Simulation summary

According to rev-vdW-DF2 on r²SCAN+rVV10 geometries, the reaction Si-N + H2S → Si-SH + H-N of one molecule with one Si-N bond in amorphous-phase Si2N2O (averaged over 3 representative bonds) (remark: barely checked against measurements; a learned potential made the glass; probably about 0.2 eV too low, to judge by coupled cluster on molecules; many such bonds gave no path; at some sites the attacked bond doesn't fully break) has a transition-state energy (relative to the free gas and the empty glass) of 3.82 eV and an activation barrier (from the molecule's lowest state beside the bond) of 2.85 eV.

At the RPBE//r²SCAN+rVV10 level, the reaction Sb(CH3)3(g) → Sb(CH3)2* + CH3* (dissociative adsorption; Sb(CH3)2 goes to the Si rest atom and CH3 to the Si adatom) at an adatom and the nearest rest atom (bare Si and bare Si) on bare Si(111)-(2×2) surface with adatoms (1.54 nm² supercell) (remark: r2SCAN+rVV10 missed its lab check on barriers; a spin crossing wasn't calculated; the path was followed in a higher electronic state) shows a transition-state energy (relative to the separated reactants) of 0.68 eV and a reverse barrier of 2.30 eV.

At the r²SCAN on r²SCAN+rVV10 geometries level, the reaction Si-O + H2 → Si-H + H-O of one molecule with one Si-O bond in SiO2 (amorphous, low density) (one representative site, d(Si–O) = 1.61 Å, ∠Si–O–Si = 146°, attacked Si bound to 4 O, leaving O to 2 Si) (remark: barely checked against measurements; the glass is a bond-switching model; probably about 0.2 eV too low, to judge by coupled cluster on molecules; the attacked bond doesn't fully break) shows a transition-state energy (relative to the free gas and the empty glass) of 2.63 eV and an activation barrier (from the molecule's lowest state beside the bond) of 2.63 eV.

According to r²SCAN on r²SCAN+rVV10 geometries, the reaction La-O + NH3 → La-NH2 + H-O of one molecule with one La-O bond in amorphous-phase La2Hf2O7 (d(La–O) = 2.41 Å, site selected for a low-lying TS and product, La attacked (6 O neighbours), O leaving (1 Hf + 2 La, at 86° and 117° to the bond)) (remark: barely checked against measurements; a learned potential made the glass; other bonds change too; probably about 0.2 eV too low, to judge by coupled cluster on molecules; the search is unsure in glasses with a metal; the energy may include a settling of the glass) has a transition-state energy (relative to the free gas and the empty glass) of 0.37 eV.

At the r²SCAN on r²SCAN+rVV10 geometries level, the reaction Zn-O + H2 → Zn-H + H-O of one molecule with one Zn-O bond in amorphous-phase InGaZnO4 (averaged over 3 representative bonds) (remark: barely checked against measurements; a learned potential made the glass; probably about 0.2 eV too low, to judge by coupled cluster on molecules; the search is unsure in glasses with a metal; reducing the cations instead may be far more favourable) shows a transition-state energy (relative to the free gas and the empty glass) of 1.66 eV.

At the r²SCAN on r²SCAN+rVV10 geometries level, the reaction Al-O + H2 → Al-H + H-O of one molecule with one Al-O bond in amorphous-phase Zr2Al2O7 (minimum encountered when sampling such bonds) (remark: barely checked against measurements; a learned potential made the glass; probably about 0.2 eV too low, to judge by coupled cluster on molecules; the search is unsure in glasses with a metal) shows a transition-state energy (relative to the free gas and the empty glass) of 1.38 eV.

At the r²SCAN on r²SCAN+rVV10 geometries level, the reaction Si-Si + H2S → Si-SH + H-Si of one molecule with one Si-Si bond in a-Si:H with 10 at.% H (H12Si108 model) (representative 2.29 Å Si–Si bond, attacked Si with 1 H + 3 Si neighbours, leaving Si with 4 Si at 103°, 113°, 123° to the bond) (remark: barely checked against measurements; a learned potential made the glass; some cells of the glass have a lower form; probably about 0.2 eV too low, to judge by coupled cluster on molecules; the attacked bond doesn't fully break) shows a transition-state energy (relative to the free gas and the empty glass) of 2.09 eV.

According to PBE0-D3(BJ) on r²SCAN+rVV10 geometries, the reaction Ge-S + HCl → Ge-Cl + H-S of one molecule with one Ge-S bond in amorphous GeS2 (at one 2.22 Å bond picked as typical, with the attacked Ge bonded to 4 S, and the leaving S to 2 Ge at an angle of 106° to the bond) (remark: barely checked against measurements; a learned potential made the glass; probably about 0.2 eV too low, to judge by coupled cluster on molecules) has a transition-state energy (relative to the free gas and the empty glass) of 0.97 eV and an activation barrier (from the molecule's lowest state beside the bond) of 1.37 eV.

According to rev-vdW-DF2 on r²SCAN+rVV10 geometries, the reaction Hf-O + H2S → Hf-SH + H-O of one molecule with one Hf-O bond in amorphous-phase HfSiO4 (single site chosen for a low-energy product: bond length 1.97 Å, Hf under attack with 6 O neighbors, departing O with 2 Hf neighbors and a bond angle of 107°) (remark: barely checked against measurements; a learned potential made the glass; other bonds change too; probably about 0.2 eV too low, to judge by coupled cluster on molecules; the search is unsure in glasses with a metal; the attacked bond doesn't fully break) has a transition-state energy (relative to the free gas and the empty glass) of 0.07 eV.

According to r²SCAN+rVV10, the reaction Si-O + HBr → Si-Br + H-O of one molecule with one Si-O bond in amorphous-phase La2Si2O7 (for one 1.66 Å Si–O bond chosen for its low-energy transition state, attacked Si coordinated by 4 O, leaving O by 2 Si, Si–O–Si angle 123°) (remark: barely checked against measurements; a learned potential made the glass; other bonds change too; probably about 0.2 eV too low, to judge by coupled cluster on molecules; the search is unsure in glasses with a metal; the highest of 2 saddles) has a transition-state energy (relative to the free gas and the empty glass) of 1.22 eV.

At the r²SCAN+rVV10 level, the reaction Si-H + H2 → Si-H + H2 of one molecule with one Si-H bond in amorphous SiCN:H with a hydrogen content of 21 at.% (simulation cell Si46N32C26H28) (one 1.46 Å Si–H bond chosen for a low-energy product, attacked Si bonded to 1 H + 2 N + 1 C, leaving H bonded to 1 Si) (remark: barely checked against measurements; the glass is a bond-switching model; other bonds change too; this glass's gap and easiest reactions may be those of defects; probably about 0.2 eV too low, to judge by coupled cluster on molecules) shows a transition-state energy (relative to the free gas and the empty glass) of 2.34 eV and an activation barrier (from the molecule's lowest state beside the bond) of 2.48 eV.

At the r²SCAN on r²SCAN+rVV10 geometries level, the reaction Si-O + HBr → Si-Br + H-O of one molecule with one Si-O bond in amorphous SiOCN containing 11 atomic percent hydrogen (modeled as Si40O40N18C10H14) (cleavage of one 1.67 Å bond chosen for a low-lying product, between an attacked Si bonded to 3 O and 1 C and a leaving O bridging 2 Si at an angle of 153°) (remark: barely checked against measurements; the glass is a bond-switching model; probably about 0.2 eV too low, to judge by coupled cluster on molecules) shows a transition-state energy (relative to the free gas and the empty glass) of 1.33 eV and an activation barrier (from the molecule's lowest state beside the bond) of 1.60 eV.

According to r²SCAN+rVV10, the reaction Se-Se + CH3OH → Se-OCH3 + H-Se of one molecule with one Se-Se bond in amorphous GeSe2 (at one 2.31 Å bond picked for a low product, with the attacked Se bonded to 1 Se and 1 Ge, and the leaving Se to 1 Se and 1 Ge at an angle of 108° to the bond) (remark: barely checked against measurements; a learned potential made the glass; probably about 0.2 eV too low, to judge by coupled cluster on molecules; the highest of 2 saddles) has a transition-state energy (relative to the free gas and the empty glass) of 1.98 eV and an activation barrier (from the molecule's lowest state beside the bond) of 2.48 eV.

According to r²SCAN+rVV10, the etch step (*N)SiF3 + Cl(g) → *N• + SiClF3(g) (Cl• breaking the last Si-N back bond, from the Si side; once the site has reacted with 2 HF) on amorphous Si3N4 with 4.3 F and 4.3 NH per nm² (starting geometry around one Si atom: Si-F bonds of 1.57, 1.58 and 1.58 Å, Si-N bond of 1.67 Å, in a cell of 1.16 nm²) (remark: this method missed its lab check on barriers; a higher saddle may lie on the way; its edge-sharing tetrahedra may be unusually reactive; one patch of a glass that a learned potential made; one site of one small amorphous model; semilocal DFT tends to lower or remove radicals' barriers; the surface is metastable, as it has a lower form; without the halogen atom's spin-orbit coupling) has a transition-state energy (relative to the separated reactants) of -0.12 eV.

At the PBE0-D3(BJ) on r²SCAN+rVV10 geometries level, the reaction Si-C + H2S → Si-SH + H-C of one molecule with one Si-C bond in H-free a-SiO_xC_y with 9 at.% C (cell composition Si42C10O64) (minimum encountered when sampling such bonds) (remark: barely checked against measurements; the glass is a bond-switching model; probably about 0.2 eV too low, to judge by coupled cluster on molecules) shows a transition-state energy (relative to the free gas and the empty glass) of 1.49 eV.

At the r²SCAN on r²SCAN+rVV10 geometries level, the reaction Si-CH3 + CH3OH → Si-OCH3 + CH4 of one molecule with one Si-CH3 bond in a-SiC:H (42 at.% H, Si40C44H60) (averaged over 3 representative bonds) (remark: barely checked against measurements; the glass is a bond-switching model; probably about 0.2 eV too low, to judge by coupled cluster on molecules) shows a transition-state energy (relative to the free gas and the empty glass) of 3.00 eV and an activation barrier (from the molecule's lowest state beside the bond) of 2.24 eV.